Simulation summary

compound, symmetry, case, functional, remark, ΔE_f [eV per atom], experimental value
FeO (iron monoxide), P4₂/mmc, -, DFT (r2SCAN), not the ground state; doubtful: it includes the strain energy of another functional's geometry, -1.07, FeO (Fm-3m): formation enthalpy = -271.9 kJ/mol (298 K)
Ni2Si, Pnma, -, SevenNet-0 (machine-learned potential), -, -0.56, "formation enthalpy = -132 kJ/mol, or -0.455 eV/atom (anti-PbCl2 type, low-temperature form, 298 K)"
TiZrPbSrO₆, Pm, -, DFT (PBEsol), doubtful: it includes the strain energy of another functional's geometry, -2.85, -
ordered MoS₁.₅Te₀.₅, Cm, "ultrathin sheet, 1 layer", PET-MAD-S 1.6 (machine-learned potential), doubtful: it includes the strain energy of another functional's geometry, -0.79, -
cuprite red copper oxide, -, -, vdW-DF-C09, doubtful: it includes the strain energy of another functional's geometry, -0.39, formation enthalpy = -170 kJ/mol (cuprite)
TaHf₃C₄, P4̄3m, -, DFT (PBEsol), -, -0.26, -
Zn₅CdS₃Se₃, Cm, -, DFT (LDA), -, -0.72, -
ZrHfS₃Te, Cm, "ultrathin sheet, 1 layer", DFT (PBE), doubtful: it includes the strain energy of another functional's geometry, -1.39, -